DFT results

PBEsol on HSE06 geometries gives a selenium–selenium defect pair (Se_Si–Se_Si) in diamond cubic Si (No. 227) (charge +1, spin 1/2, about D3d symmetry, nucleus: Si with 3 Si at 2.32 to 2.35 Å and 1 Se at 2.40 Å, with the most spin, mean of 6 alike) (remark: probably depends on the cell's size; sensitive to the k-mesh; the isotropic part lacks core polarization) an isotropic HFCC of ²⁹Si of -10.7 MHz and a ²⁹Si dipolar hyperfine coupling T (A∥ = a_iso + 2T) of -4.87 MHz.
HSE06 predicts that an oxygen–germanium defect pair (O_C–Ge_Si) in 4H-SiC (4H polytype, charge +1, spin 1/2, on the hexagonal site of C and the quasi-cubic site of Si, about Cs symmetry, nucleus: Si with 4 C at 1.87 to 1.89 Å, 3.09 Å from the atom with the most spin, mean of 2 alike) (remark: the isotropic part lacks core polarization) has an isotropic HFCC of ²⁹Si of -18.3 MHz and a ²⁹Si dipolar hyperfine coupling T (A∥ = a_iso + 2T) of -0.93 MHz.